DFT results

hexagonal AuSi2Y2Zn in P-6m2 by DFT-r2SCAN -> min. optical phonon freq. at Γ (imag. as negative) 74.82 cm⁻¹